First-principles data

rock-salt scandium phosphide (Fm-3m, #225)
functional: DFT (LDA)
density of states within about 0.2 eV of the Fermi level: 0.133 states/eV per atom

ordered CaCd$_{0.5}$Zn$_{0.5}$OS (P3m1, #156)
functional: rVV10
remark: without LO-TO splitting
highest zone-center phonon: 566 cm⁻¹

C$_{6}$H$_{4}$ClNO (P2$_{1}$, #4), at 0.5 gigapascals
functional: rVV10
remark: doubtful: it relaxed to a cell whose proportions differ from the given one's by over 8%
calculated band gap: 0.56 eV

FeLuSr$_{2}$O$_{6}$ (Fm-3m, #225), (001) in-plane biaxial strain of -2%
functional: TM
remark: not the ground state
largest spin moment on one atom: 2.311 μB

brownmillerite In$_{2}$Sr$_{2}$O$_{5}$ (Ima2, #46)
functional: hybrid DFT (HSE06)
calculated band gap: 2.34 eV

CuTe (copper(II) telluride) (P4$_{2}$/mnm, #136)
functional: rMS-RPBEl
density of states within about 0.2 eV of the Fermi level: 0.811 states/eV per atom

MgNdPO (R-3m, #166), (11-20) in-plane biaxial strain of +1.6%
functional: hybrid DFT (HSE06)
calculated band gap: 2.36 eV

Pb$_{2}$BaO$_{3}$ (C2/c, #15), at 2 gigapascals
functional: DFT (PBEsol)
onset of strong absorption (10 per μm): 2.425 eV
reflectance at 589 nm: 25.72 %
refractive index at 589 nm: 3.035
extinction coefficient at 589 nm: 0.249
refractive index at 193 nm: 1.533
extinction coefficient at 193 nm: 1.343